DFT results

At the HSE06 level, Cs2Sb2B2O7 (P-3m1, no. 164) shows a calculated min. direct gap of 4.43 eV, a calculated band gap including spin-orbit coupling of 4.18 eV and a calculated E_g^dir (with SOC) of 4.42 eV. According to HSE06, K2AcUS4 (P2/m) has a calculated min. direct gap of 1.02 eV. According to HSE06, NaCu(SO4)2 (C2/m, no. 12) has a calculated min. direct gap of 1.78 eV. According to r2SCAN+U, CsAlVF6 (Imma, no. 74) has a calculated min. direct gap of 2.61 eV.